Calculated properties

Calculations on WO2Cl2* → WO2Cl* + Cl* on the Si-terminated tetragonal WSi2(112) surface with 4.8 CH3/nm² preadsorbed (A = 1.24 nm²) with rev-vdW-DF2 (remark: the barrier may be far too high, as the path may not begin at the reactant's lowest pose; the saddle has no imaginary mode on a rigid slab; the surface itself rearranges; the layer rearranges into a higher form than its reference, and a lower one may exist) yield a W-Cl distance in the transition state (breaking bond) of 4.34 Å, a net Bader charge on the adsorbate in the transition state of -1.56 e and a zero-point correction to the forward barrier of -0.01 eV.